compound; system; method; remark; change in transition-state energy from the clean surface, with both energies relative to the gas [eV]
reaction Rh(MeCp)(chd)* → Rh(cyclo[CH2CHCHCHCHCH])(MeCp)* + H* on Rh(211) precovered with 7.3 CO per nm²; 1.78 nm² cell, chd: 1,3-cyclohexadiene; rev-vdW-DF2; "this method missed its lab check on clean surfaces' barriers; the barrier may be too low, as DFT didn't follow the whole path; the clean surface's value is doubtful"; 1.34
reaction SiH3N(CH3)2* → N(CH3)2* + SiH3* on Ni-terminated δ-Ni2Si(100) (axes b < a < c) precovered with 13.4 Si per nm²; in-plane cell area 1.05 nm²; rev-vdW-DF2; "this method missed its lab check on clean surfaces' barriers; the surface itself rearranges; it binds differently on the clean surface"; 0.89
decomposition of *Mo(C6H6)(CO)3 to *Mo(C6H6)(CO)2 and *CO on C6H6-modified Mo(110) (C6H6 coverage 1.7 nm⁻²); in-plane cell area 1.75 nm²; RPBE//rev-vdW-DF2; "the barrier may be too high, as the path starts above the reactants' lowest state; the clean surface's value is doubtful"; 0.56
SiH3CH3(ads) → SiH2CH3(ads) + H(ads) on TaSi2(10-12) (Si termination, Si precoverage 11.8 nm⁻²); in-plane cell area 1.53 nm²; r2SCAN+rVV10//rev-vdW-DF2; "the same calculation in rev-vdW-DF2 missed its lab check on clean surfaces' barriers; it binds differently on the clean surface"; 0.97
reaction Ir(EtCp)(cod)* → Ir(cyclo[CCH2CH2CHCHCH2CH2CH])(EtCp)* + H* on Ir(111) precovered with 3.7 CO per nm²; 1.61 nm² cell, cod: 1,5-cyclooctadiene; optB88-vdW//rev-vdW-DF2; "the same calculation in rev-vdW-DF2 missed its lab check on clean surfaces' barriers; it binds differently on the clean surface"; -0.14
the reaction Ru(chd)(CO)3* + O* → Ru(cyclo[CH2CHCHCHCHCH])(CO)3* + OH* on Ru(10-15) precovered with 5.9 O per nm²; 1.69 nm² cell, chd: 1,3-cyclohexadiene; RPBE//rev-vdW-DF2; "the layer rearranges into a higher form than its reference, and a lower one may exist; the search may have missed a lower arrangement of the layer; it binds differently on the clean surface; the clean surface's cell may differ in width"; 2.52
reaction NiCp(NO)* → Ni(cyclo[CCHCHCHCH])(NO)* + H* on Si-terminated NiSi2(111) precovered with 15.6 Ni per nm²; in-plane cell area 1.15 nm²; r2SCAN+rVV10//rev-vdW-DF2; "the same calculation in rev-vdW-DF2 missed its lab check on clean surfaces' barriers; it binds differently on the clean surface"; -1.89
Al(C2H5)3* dissociation to Al(C2H5)2* and C2H5* on the Al-terminated Al3Ta(110) surface at a precoverage of 7.2 Cl nm⁻²; in-plane cell area 1.4 nm²; rev-vdW-DF2; "this method missed its lab check on clean surfaces' barriers; the barrier may be far too high, as the path may not begin at the reactant's lowest pose; the surface itself rearranges; counts from the reactant's rearranged layer; the top may be too high, as its layer is in a higher form than the reactant's; may include a further rebuilding of the surface; it binds differently on the clean surface; the clean surface's value is doubtful"; 1.15